Computed values

LAK on r2SCAN geometries gives an O atom (neighbours Ga at 1.87 Å (which has 4 O), Ga at 1.88 Å (5 O), Zn at 1.99 Å (4 O); 2.63 Å from the defect) at interstitial H (charge 0; as H on metal; nearest metals Zn at 1.8 Å, Zn at 1.9 Å, Ga at 2.5 Å, Zn at 2.8 Å and Ga at 3.2 Å) in a-InGaZnO₄ (cooling rate 3 K/ps) (remark: a learned potential made the glass; the structure isn't a minimum in HSE06; this form is never the stable one in HSE06) a s-channel spin population in the atom's projector augmented-wave sphere of 0.003 electrons and an α minus β p-electron population in the atom's PAW sphere of 0.059 electrons.
LAK on r2SCAN geometries predicts that an In atom (neighbours O at 2.01, 2.06, 2.19, 2.20 and 2.40 Å; nearest metal In at 3.17 Å; 3.94 Å from the defect) at an O vacancy holding two H (charge +1; as one H on metal and a hydroxyl; the missing O was bonded to 2 In and 1 Ga; nearest metals Ga at 1.9 Å, In at 2.4 Å, In at 2.5 Å, Zn at 3.2 Å and Zn at 3.7 Å) in amorphous multicomponent oxide with In, Ga and Zn cations in a mole ratio of 5:1:6 (remark: a learned potential made the glass; this form is never the stable one in HSE06) has a s-channel spin population in the atom's projector augmented-wave sphere of 0.002 electrons, an α minus β p-electron population in the atom's PAW sphere of 0.001 electrons and an on-site d spin population (PAW sphere) of 0.000 electrons.
HSE06 on r2SCAN geometries gives an In atom (neighbours O at 2.08, 2.08, 2.10 and 2.36 Å; H at 1.96 and 2.10 Å; nearest metal Zn at 2.96 Å; 1.91 Å from the defect) at an O vacancy holding two H (charge +1; as two H on metals; the missing O was bonded to 1 In and 3 Zn; nearest metals Zn at 1.7 Å, In at 1.9 Å, Zn at 2.2 Å, Zn at 2.7 Å and In at 3.2 Å) in a-InZnO (In:Zn = 1:2) (remark: a learned potential made the glass; this form is never the stable one in HSE06) a s-channel spin population in the atom's projector augmented-wave sphere of -0.010 electrons, an α minus β p-electron population in the atom's PAW sphere of -0.005 electrons and an on-site d spin population (PAW sphere) of 0.018 electrons.
HSE06 on r2SCAN geometries predicts that an O atom (neighbours Ga at 1.92 Å (which has 4 O), In at 2.14 Å (4 O), In at 2.17 Å (6 O); 1.97 Å from the defect) at an O vacancy holding one H (charge 0; as H on metal; the missing O was bonded to 1 In and 2 Ga; nearest metals In at 1.7 Å, Ga at 1.8 Å, In at 2.7 Å, Ga at 2.8 Å and Ga at 3.3 Å) in amorphous multicomponent oxide with In, Ga and Zn cations in a mole ratio of 1:2:1 (remark: a learned potential made the glass; it may ionize in a larger cell; this form is never the stable one in HSE06) has a s-channel spin population in the atom's projector augmented-wave sphere of 0.009 electrons and an α minus β p-electron population in the atom's PAW sphere of 0.081 electrons.
HSE06 on r2SCAN geometries gives an O atom (neighbours Ga at 1.83 Å (which has 4 O), Ga at 2.05 Å (6 O), Ga at 2.08 Å (4 O), Ga at 2.14 Å (5 O); 2.99 Å from the defect) at an O vacancy (charge +1; the missing O was bonded to 3 Ga; nearest metals Ga at 1.9 Å, Ga at 2.3 Å, Ga at 2.9 Å, Ga at 3.2 Å and Ga at 3.5 Å) in amorphous Ga2O3 (remark: a learned potential made the glass; this form is never the stable one in HSE06) a s-channel spin population in the atom's projector augmented-wave sphere of 0.007 electrons and an α minus β p-electron population in the atom's PAW sphere of 0.041 electrons.
LAK on r2SCAN geometries gives an O atom (neighbours Ga at 1.78 Å (which has 3 O), Ga at 1.90 Å (5 O), Ga at 2.00 Å (5 O); 3.18 Å from the defect) at an O vacancy (charge +1; the missing O was bonded to 2 Ga and 1 Zn; nearest metals Ga at 1.9 Å, Ga at 1.9 Å, Zn at 2.6 Å, Ga at 3.1 Å and Ga at 3.3 Å) in a-GaZnO (Ga:Zn = 5:1) (remark: a learned potential made the glass; this form is never the stable one in HSE06) a s-channel spin population in the atom's projector augmented-wave sphere of 0.004 electrons and an α minus β p-electron population in the atom's PAW sphere of 0.061 electrons.
r2SCAN meta-GGA gives an O atom (neighbours Zn at 1.85 Å (which has 3 O), Ga at 1.88 Å (4 O), In at 2.27 Å (6 O); 3.18 Å from the defect) at an O vacancy (charge +1; the missing O was bonded to 1 In, 1 Ga and 2 Zn; nearest metals In at 1.6 Å, Zn at 2.3 Å, Zn at 2.5 Å, Ga at 2.7 Å and Zn at 3.5 Å) in amorphous multicomponent oxide with In, Ga and Zn cations in a mole ratio of 1:1:2 (remark: a learned potential made the glass; this form is never the stable one in HSE06) a s-channel spin population in the atom's projector augmented-wave sphere of 0.002 electrons and an α minus β p-electron population in the atom's PAW sphere of 0.073 electrons.
LAK on r2SCAN geometries gives an In atom (neighbours O at 2.08, 2.09, 2.11, 2.28 and 2.34 Å; nearest metal Zn at 3.04 Å; 4.16 Å from the defect) at an O vacancy (charge +1; the missing O was bonded to 1 In and 3 Zn; nearest metals Zn at 1.5 Å, Zn at 2.1 Å, In at 2.5 Å, Zn at 3.5 Å and Ga at 3.6 Å) in amorphous multicomponent oxide with In, Ga and Zn cations in a mole ratio of 2:1:2 (remark: a learned potential made the glass; it may ionize in a larger cell; this form is never the stable one in HSE06) a s-channel spin population in the atom's projector augmented-wave sphere of 0.003 electrons, an α minus β p-electron population in the atom's PAW sphere of 0.000 electrons and an on-site d spin population (PAW sphere) of 0.000 electrons.
r2SCAN meta-GGA gives an O atom (neighbours Ga at 1.79 Å (which has 4 O), Zn at 1.93 Å (4 O), Zn at 1.98 Å (5 O); 2.39 Å from the defect) at interstitial H (charge 0; as H on metal; nearest metals Zn at 1.7 Å, Ga at 1.9 Å, Ga at 2.6 Å, Zn at 2.8 Å and Ga at 3.4 Å) in a-GaZnO (Ga:Zn = 2:1) (remark: a learned potential made the glass; the structure isn't a minimum in HSE06; this form is never the stable one in HSE06) a s-channel spin population in the atom's projector augmented-wave sphere of 0.004 electrons and an α minus β p-electron population in the atom's PAW sphere of 0.067 electrons.
r2SCAN meta-GGA gives a Zn atom (neighbours O at 1.94, 1.95 and 2.02 Å; nearest metal Zn at 2.76 Å; 1.75 Å from the defect) at an O vacancy (charge +1; the missing O was bonded to 4 Zn; nearest metals Zn at 1.8 Å, Zn at 1.9 Å, Zn at 2.4 Å, Zn at 3.0 Å and Zn at 3.1 Å) in a-GaZnO (Ga:Zn = 1:5) (remark: a learned potential made the glass; this form is never the stable one in HSE06) a s-channel spin population in the atom's projector augmented-wave sphere of 0.048 electrons, an α minus β p-electron population in the atom's PAW sphere of 0.049 electrons and an on-site d spin population (PAW sphere) of 0.010 electrons.
HSE06 on r2SCAN geometries gives a Ga atom (neighbours O at 1.85, 1.86 and 1.88 Å; nearest metal Ga at 2.92 Å; 1.64 Å from the defect) with the most spin in its sphere at an O vacancy (charge +1; the missing O was bonded to 3 Ga; nearest metals Ga at 1.6 Å, Ga at 1.8 Å, Ga at 2.4 Å, Ga at 3.6 Å and Ga at 3.7 Å) in amorphous multicomponent oxide with In, Ga and Zn cations in a mole ratio of 1:4:1 (remark: a learned potential made the glass; this form is never the stable one in HSE06) a s-channel spin population in the atom's projector augmented-wave sphere of 0.072 electrons, an α minus β p-electron population in the atom's PAW sphere of 0.091 electrons and an on-site d spin population (PAW sphere) of 0.014 electrons.
r2SCAN meta-GGA predicts that an In atom (neighbours O at 2.08, 2.10, 2.13, 2.21, 2.35 and 2.56 Å; nearest metal Zn at 3.08 Å; 3.9 Å from the defect) at interstitial H (charge 0; as H on metal; nearest metals Zn at 1.7 Å, Zn at 1.9 Å, Zn at 2.7 Å, In at 3.0 Å and Zn at 3.1 Å) in amorphous multicomponent oxide with In, Ga and Zn cations in a mole ratio of 3:1:2 (remark: a learned potential made the glass; the structure isn't a minimum in HSE06; this form is never the stable one in HSE06) has a s-channel spin population in the atom's projector augmented-wave sphere of 0.003 electrons, an α minus β p-electron population in the atom's PAW sphere of 0.003 electrons and an on-site d spin population (PAW sphere) of 0.002 electrons.